We ran r²SCAN+U on Ba2NdCu3O6 (space group P4/mmm) and found that its maximum sphere-projected spin moment ms without 4f moments is 0.59 Bohr magnetons.